Within DFT-PBEsol, the band of the Mo-O stretch of O bonded to Mo and Si (mixed with the Si-O stretch of O bonded to Mo and Si; bend of OH bonded to Si; one mode per cell) at the reacting site before the step O-MoCl4* + BEt3 → O-MoEtCl3* + BEt2Cl (earlier: MoCl5 binds at O-H and loses Cl as HCl) on α-cristobalite SiO2(101) slab bearing 4.9 single silanols (≡Si-OH) per square nanometer of surface (supercell cross-section 1.6 nm²) (remark: not checked against measurements) is found to have an infrared intensity (per cell, field normal to the surface) of 330 km/mol.
Within DFT-PBEsol, the band of the N-H stretch of hydrogen-bonded NH bonded to two Si (one mode per cell) at the reacting site after the step N-H* + HfBr4 → N-HfBr3* + HBr on β-Si3N4(0001) with 6.0 NH2/nm² and 6.0 NH/nm² (supercell cross-section 1.5 nm²) (remark: not checked against measurements; the product may have lower forms; rough, from few k-points) is found to have an infrared intensity (per cell, summed over both in-plane directions) of 1700 km/mol.
The band of the bend of OH bonded to two Zn (the higher in wavenumber of 2 such; one mode per cell) at the reacting site before the step O-H* + O-ZnEt* → (O)2Zn* + C2H6 (earlier: ZnEt2 binds at O-H and loses Et as C2H6) on OH-terminated amorphous InGaZnO4 (6.9 OH nm⁻²) (supercell cross-section 1.2 nm²) was studied in r²SCAN+rVV10 (remark: not checked against measurements; one small patch, and a learned potential made the glass), where its infrared intensity (per cell, field normal to the surface) equals 0.4 km/mol.
Within rev-vdW-DF2, the band of the bend of SiH bonded to three Si (4 modes per cell) beside the reacting site before the step AsH3(g) → AsH2* + H* (at two bonded surface atoms (bare Si and bare Si)) on otherwise H-covered Si(110) (1.3 nm² cell) (remark: not checked against measurements) is found to have an infrared intensity (per cell, field normal to the surface) of 2.3 km/mol.